Computed values

DFT (PBEsol) gives the (0 0 1) surface of orthorhombic CrB (7.3 Å film) (remark: doubtful: it includes the strain energy of another functional's geometry) a surface energy of 4.4 J/m2.
revPBE gives the (11-20) surface of Si$_2$CGe [R3m, No. 160] (6.9 Å film) (remark: doubtful: it includes the strain energy of another functional's geometry) a surface energy of 0.4 J/m2.
MACE-MPA-0 (machine-learned potential) predicts that the (10-11) surface of GaAlO$_3$ [R-3, No. 148] (8.1 Å film) has a surface energy of 1.6 J/m2.
DFT (PBE) predicts that the (0 0 1) surface of CrGeTe$_2$ [Pnnm, No. 58] (6.1 Å film) has a surface energy of 0.5 J/m2.
DFT (PBE) predicts that the (1 1 0) surface of L21 LuCu$_2$In (9.3 Å film) has a surface energy of 1.2 J/m2.
DFT (PBE) predicts that the (1 0 0) surface of ordered Ga$_{0.6}$Al$_{0.4}$Sb [I-4m2, No. 119] (4.4 Å film) has a surface energy of 0.4 J/m2.
DFT (PBEsol) gives the (110) surface of NiCu2Al [F-43m] (4.0 Å film) a surface energy of 1.8 J/m2.
vdW-DF-cx gives the (0 0 1) surface of ordered In$_{0.5}$Ga$_{0.5}$Bi [P-4m2, No. 115] (19.1 Å film) (remark: doubtful: it includes the strain energy of another functional's geometry) a surface energy of 0.4 J/m2.
DFT (PBEsol) predicts that the (1 1 0) surface of PtNiSi$_2$ [P4mm, No. 99] (4.6 Å film) (remark: doubtful: the cells may differ in a second way, such as a distortion that only some of them made, so their differences needn't come from the stated change) has a surface energy of 1.0 J/m2.
SCAN predicts that the (1 0 0) surface of RbNaLi$_2$O$_2$ [Pmn2$_1$, No. 31] (6.9 Å film) (remark: doubtful: it includes the strain energy of another functional's geometry) has a surface energy of 0.6 J/m2.
PET-OMat-S (machine-learned potential) predicts that the (0 1 0) surface of InGaAlP$_3$ [Imm2, No. 44] (4.0 Å film) has a surface energy of 0.6 J/m2.
DFT (PBE) gives the (0 1 0) surface of ordered Sn$_{0.2}$Ge$_{0.8}$Te [Cm, No. 8] (8.4 Å film) (remark: doubtful: it includes the strain energy of another functional's geometry) a surface energy of 0.2 J/m2.
SevenNet-0 (machine-learned potential) gives the (1 1 0) surface of L10 PtNi [P4/mmm, No. 123] (3.8 Å film) a surface energy of 2.0 J/m2.
DFT (PBE) gives the (11-20) surface of PbSi$_2$ [P3m1, No. 156] (6.3 Å film) a surface energy of 0.5 J/m2.
DFT (PBEsol) predicts that the (1 0 1) surface of CuO [P4$_2$/mmc, No. 131] (10.1 Å film) has a surface energy of 0.8 J/m2.
In the lab, Mo (Im-3m) shows a mean surface energy of 1.96 J/m² (solid at melting point). MEAM (force field) predicts that the (1 1 1) surface of body-centered cubic Mo (6.3 Å film) has a surface energy of 3.0 J/m2.
PET-MAD-S 1.6 (machine-learned potential) gives the (100) surface of Ga2AlAsSb2 [Imm2] (8.5 Å film) a surface energy of 0.6 J/m2.
LDA+U predicts that the (1 1 0) surface of wakefieldite (YVO$_4$) (7.5 Å film) (remark: doubtful: it includes the strain energy of another functional's geometry) has a surface energy of 1.1 J/m2.
DFT (PBE) gives the (11-20) surface of MgZn$_4$S$_4$Se [R3m, No. 160] (7.8 Å film) a surface energy of 0.3 J/m2.
Experiment gives Al (Fm-3m) a mean surface energy of 0.98 J/m² (crystal-vapor). r2SCAN meta-GGA predicts that the (10-10) surface of dhcp Al [P63/mmc] (4.9 Å film) (remark: doubtful: it includes the strain energy of another functional's geometry) has a surface energy of 0.9 J/m2.
Experimentally, TiO2 (rutile, P42/mnm) has a mean surface energy of 2.2 J/m² (calorimetry). DFT (PBE) gives the (1 0 0) surface of TiO$_2$-II [Pbcn, No. 60] (9.0 Å film) a surface energy of 1.1 J/m2.
DFT (PBEsol) gives the (11-20) surface of TiTaC2 [R-3m] (7.7 Å film) a surface energy of 3.8 J/m2.
DFT (PBEsol) gives the (1 0 0) surface of Cu$_3$Al$_2$ [C2/m, No. 12] (7.1 Å film) a surface energy of 1.7 J/m2.
PW91 gives the (1 1 0) surface of Ru$_3$Ag [P4/mmm, No. 123] (7.6 Å film) (remark: doubtful: it includes the strain energy of another functional's geometry) a surface energy of 2.0 J/m2.